Computed values

We ran r2SCAN on BiIn2Se4 in Imma, No. 74 and found that its density of states within about 0.4 eV of the Fermi level is 0.253 states/eV per atom.

When Ir substituting for Pt in Rh2Pt in P-3m1 (1 in 9) is calculated with MS-B86bl, the density of states within about 0.4 eV of the Fermi level is 1.428 states/eV per atom.